Calculated properties

When HfGeSe [#129] is calculated with r²SCAN+rVV10, the total solar absorptance of a smooth, flat surface is 53 %, the plasmonic quality factor −ε1/ε2 at 633 nm is 0.00, the R(633 nm) is 40 %, the light transmittance τv of a layer of thickness 200 nm under daylight illumination is 0.0 % and the difference in %R between polarizations (λ = 633 nm) is 4 points.

When MgGa2Ge2O8 [Cmce] is calculated with r²SCAN, the formation energy is -2.09 eV per atom.

We ran r²SCAN on K₂LaO(AsO₄) [#33] and found that its volume per atom is 16.6 Å^3/atom.

When Tl3OBr [P63/mmc] is calculated with r²SCAN+rVV10, averaged at 300 K, the average hole effective mass is 0.43 m₀.

We ran HSE06 on TiSb₂O₅ [#60] and found that its theoretical band gap Eg is 1.95 eV.

When Ra₂BeF₆ [#164] is calculated with r²SCAN, the total magnetic moment per atom is 0.00 Bohr magnetons per atom.

When NaBaBiCl₆ [#149] is calculated with r²SCAN+rVV10, the theoretical density is 3.45 g/cc and the atomization energy per atom is 3.53 eV per atom.

We ran r²SCAN's bands with HSE06's correction to the gap (with spin-orbit coupling) on KLi3TiSe4 [R3m] (temperature: 600, doping: 21) and found that its theoretical band gap with SOC (negative for band overlap) is 3.28 eV.

We ran DD-r²SCANH with spin-orbit coupling on cubic perovskite cesium calcium bromide [#221] and found that its theoretical band gap Eg is 7.29 eV.

When NaLiMnSe₂ [#156] is calculated with HSE06, the theoretical smallest direct gap is 2.96 eV.

When La₂NBr₃ [#15] is calculated with r²SCAN, the volume per atom is 27.8 Å^3/atom.

When KIn₂ [#74] is calculated with r²SCAN, the total magnetic moment per atom is 0.00 Bohr magnetons per atom.

When TaVC2 [P63/mmc] is calculated with r²SCAN, the formation energy is -0.50 eV per atom.

When Li2AgCl3 [P-3m1] is calculated with r²SCAN, at 300 K with vibrations, the r2SCAN volume at 300 K including vibrational effects is 19.18 Å^3/atom.

When RbScO₂ [#166] is calculated with a calculation of effective masses (r²SCAN on HSE06's structure, without spin-orbit coupling), the average hole effective mass is 2.00 m₀, the m*_DOS,e is 1.46 m₀, the m*e along the lightest axis is 0.59 m₀, the m*e along the heaviest axis is 0.76 m₀, the energy of the next band above the CBM at the same k-point, relative to the CBM is 2.26 eV and the hole DOS mass is 8.56 m₀.

In the lab, CaZrO3 (Pnma) shows a static permittivity of 28 (perovskite, ceramic). When orthorhombic CaZrO3 [Pnma] is calculated with HSE06, the static εr is 37.7.